First-principles data

## BN [F-43m], N on B's site, charge -1, spin 1/2, about Cs symmetry, nucleus: B with 4 N at 1.48 to 1.58 Å, 1.48 Å from the atom with the most spin, mean of 2 alike
HSE06 hybrid DFT results
remark: in a test radical the isotropic part was over 25% off the all-electron value
a_iso(¹¹B): -13.6 MHz
b(¹¹B) (A∥ = a + 2b): 2.12 MHz